At the the study of adsorption in HSE06 (starting from r2SCAN+rVV10's structures) level, the HfNi6InGa6(11-20) surface [R-3m] shows a carbon adsorption energy calculated with the HSE06 hybrid functional of 2.60 eV.